Simulation summary

When C₁₄H₂₈Li₄O₂₀ in P1̄, #2 is calculated with r2SCAN+rVV10 shifted to the HSE06 gap, the zero-frequency electronic refractive index is 1.66, the high-frequency dielectric constant is 2.76, the real refractive index (589 nm) is 1.71, the long-wavelength birefringence is 0.220, the 589 nm birefringence is 0.268 and the Abbe number (ν_d) is 17. We ran r2SCAN+U+rVV10 shifted to the HSE06 gap on Rb3TlMn2Br8 in P-3m1 and found that its zero-frequency electronic refractive index is 1.76, its high-frequency dielectric constant is 3.09, its real refractive index (589 nm) is 1.80, its long-wavelength birefringence is 0.059, its 589 nm birefringence is 0.064 and its Abbe number (ν_d) is 23. When GaI2 in R3c is calculated with r2SCAN+rVV10 shifted to the HSE06 gap, the zero-frequency electronic refractive index is 2.25, the high-frequency dielectric constant is 5.04, the real refractive index (589 nm) is 2.38, the long-wavelength birefringence is 0.045, the 589 nm birefringence is 0.055 and the Abbe number (ν_d) is 12. We ran r2SCAN shifted to the HSE06 gap on K₃Mg(CO₃)(PO₄) in Pmmn, #59 and found that its zero-frequency electronic refractive index is 1.56, its high-frequency dielectric constant is 2.43, its real refractive index (589 nm) is 1.57, its long-wavelength birefringence is 0.068, its 589 nm birefringence is 0.072 and its Abbe number (ν_d) is 77. We ran r2SCAN+U shifted to the HSE06 gap on Ni2ScTaO6 in R3 and found that its zero-frequency electronic refractive index is 2.09, its high-frequency dielectric constant is 4.38, its real refractive index (589 nm) is 2.14, its long-wavelength birefringence is 0.036, its 589 nm birefringence is 0.037 and its Abbe number (ν_d) is 32. When Na₄MgGe₂S₆ in C2, #5 is calculated with r2SCAN shifted to the HSE06 gap, the zero-frequency electronic refractive index is 2.13, the high-frequency dielectric constant is 4.55, the real refractive index (589 nm) is 2.22, the long-wavelength birefringence is 0.089, the 589 nm birefringence is 0.089 and the Abbe number (ν_d) is 18. When BaGd₂PdO₅ in P4/mbm, #127 is calculated with r2SCAN shifted to the HSE06 gap, the zero-frequency electronic refractive index is 2.18, the high-frequency dielectric constant is 4.75, the real refractive index (589 nm) is 2.24, the long-wavelength birefringence is 0.070, the 589 nm birefringence is 0.085 and the Abbe number (ν_d) is 28. We ran r2SCAN shifted to the HSE06 gap on Na2ThF6 in P321 and found that its zero-frequency electronic refractive index is 1.49, its high-frequency dielectric constant is 2.23, its real refractive index (589 nm) is 1.50, its long-wavelength birefringence is 0.004, its 589 nm birefringence is 0.004 and its Abbe number (ν_d) is 94. When Ca4AsTe2Cl in P2/m is calculated with r2SCAN+rVV10 shifted to the HSE06 gap, the zero-frequency electronic refractive index is 2.44, the high-frequency dielectric constant is 5.94, the real refractive index (589 nm) is 2.68, the long-wavelength birefringence is 0.036, the 589 nm birefringence is 0.083 and the absorption threshold for vertical transitions at α = 1 μm⁻¹ is 1.84 eV. When α-cadmium metaphosphate is calculated with r2SCAN shifted to the HSE06 gap, the zero-frequency electronic refractive index is 1.63, the high-frequency dielectric constant is 2.65, the real refractive index (589 nm) is 1.64, the long-wavelength birefringence is 0.018, the 589 nm birefringence is 0.019 and the Abbe number (ν_d) is 73. When Sn₃GeTe₄ in R3m, #160 is calculated with r2SCAN+rVV10 shifted to the HSE06 gap, the zero-frequency electronic refractive index is 6.15, the high-frequency dielectric constant is 37.8, the real refractive index (589 nm) is 4.43, the long-wavelength birefringence is 0.178, the 589 nm birefringence is 0.550 and the absorption threshold for vertical transitions at α = 1 μm⁻¹ is 0.53 eV. We ran r2SCAN+U shifted to the HSE06 gap on InVF₆ in R3̄, #148 and found that its zero-frequency electronic refractive index is 1.50, its high-frequency dielectric constant is 2.25, its real refractive index (589 nm) is 1.51, its long-wavelength birefringence is 0.001, its 589 nm birefringence is 0.002 and its Abbe number (ν_d) is 65. We ran r2SCAN shifted to the HSE06 gap + SOC on CsKAu₂ in Amm2, #38 and found that its zero-frequency electronic refractive index is 3.28, its high-frequency dielectric constant is 10.8, its real refractive index (589 nm) is 2.82, its long-wavelength birefringence is 1.198, its 589 nm birefringence is 0.650 and its absorption threshold for vertical transitions at α = 1 μm⁻¹ is 0.40 eV. When Pb₂LaUS₆ in R3, #146 is calculated with r2SCAN+rVV10 shifted to the HSE06 gap, the zero-frequency electronic refractive index is 2.68, the high-frequency dielectric constant is 7.18, the real refractive index (589 nm) is 2.98, the long-wavelength birefringence is 0.091, the 589 nm birefringence is 0.140 and the absorption threshold for vertical transitions at α = 1 μm⁻¹ is 2.28 eV. When NaRuO(AsO4) in C2/c is calculated with r2SCAN shifted to the HSE06 gap, the zero-frequency electronic refractive index is 2.42, the high-frequency dielectric constant is 5.87, the real refractive index (589 nm) is 2.87, the long-wavelength birefringence is 1.141, the 589 nm birefringence is 1.951 and the absorption threshold for vertical transitions at α = 1 μm⁻¹ is 2.47 eV. We ran r2SCAN+rVV10 shifted to the HSE06 gap on Fr2TcBr6 in Fm-3m and found that its zero-frequency electronic refractive index is 2.03, its high-frequency dielectric constant is 4.14, its real refractive index (589 nm) is 2.16, its Abbe number (ν_d) is 8.5, its absorption threshold for vertical transitions at α = 1 μm⁻¹ is 2.98 eV and its theoretical optical absorption onset relative to E_g is 0.19 eV. When MgInNpCl₆ in P3̄1c, #163 is calculated with r2SCAN+rVV10 shifted to the HSE06 gap, the zero-frequency electronic refractive index is 1.76, the high-frequency dielectric constant is 3.10, the real refractive index (589 nm) is 1.79, the long-wavelength birefringence is 0.032, the 589 nm birefringence is 0.035 and the Abbe number (ν_d) is 33. When Rb3Ho3HfS8 in R-3m is calculated with r2SCAN+rVV10 shifted to the HSE06 gap, the zero-frequency electronic refractive index is 2.19, the high-frequency dielectric constant is 4.79, the real refractive index (589 nm) is 2.31, the long-wavelength birefringence is 0.131, the 589 nm birefringence is 0.172 and the Abbe number (ν_d) is 13. When CaBi₂O₄ in Fdd2, #43 is calculated with r2SCAN shifted to the HSE06 gap + SOC, the zero-frequency electronic refractive index is 2.48, the high-frequency dielectric constant is 6.14, the real refractive index (589 nm) is 2.78, the long-wavelength birefringence is 0.181, the 589 nm birefringence is 0.340 and the absorption threshold for vertical transitions at α = 1 μm⁻¹ is 1.86 eV. When Sc2Te3 in R-3m is calculated with r2SCAN shifted to the HSE06 gap + SOC, the zero-frequency electronic refractive index is 3.18, the high-frequency dielectric constant is 10.1, the real refractive index (589 nm) is 4.16, the long-wavelength birefringence is 0.280, the 589 nm birefringence is 0.368 and the absorption threshold for vertical transitions at α = 1 μm⁻¹ is 1.61 eV. We ran r2SCAN+rVV10 shifted to the HSE06 gap on C7HClKNO4 in P21/c and found that its zero-frequency electronic refractive index is 1.90, its high-frequency dielectric constant is 3.60, its real refractive index (589 nm) is 2.05, its long-wavelength birefringence is 0.535, its 589 nm birefringence is 0.632 and its absorption threshold for vertical transitions at α = 1 μm⁻¹ is 2.53 eV. When RbLuMo₂O₈ in P3̄m1, #164 is calculated with r2SCAN shifted to the HSE06 gap, the zero-frequency electronic refractive index is 1.80, the high-frequency dielectric constant is 3.24, the real refractive index (589 nm) is 1.84, the long-wavelength birefringence is 0.038, the 589 nm birefringence is 0.039 and the Abbe number (ν_d) is 30. When V₂O₃F in Amm2, #38 is calculated with r2SCAN+U shifted to the HSE06 gap, the zero-frequency electronic refractive index is 2.50, the high-frequency dielectric constant is 6.27, the real refractive index (589 nm) is 3.36, the long-wavelength birefringence is 0.212, the 589 nm birefringence is 0.560 and the absorption threshold for vertical transitions at α = 1 μm⁻¹ is 2.07 eV. When Rb₂NbCl₆ in Fm3̄m, #225 is calculated with r2SCAN+rVV10 shifted to the HSE06 gap, the zero-frequency electronic refractive index is 1.96, the high-frequency dielectric constant is 3.84, the real refractive index (589 nm) is 1.50, the absorption threshold for vertical transitions at α = 1 μm⁻¹ is 1.68 eV, the theoretical optical absorption onset relative to E_g is 0.21 eV and the absorption threshold for vertical transitions at α = 10 μm⁻¹ is 1.68 eV.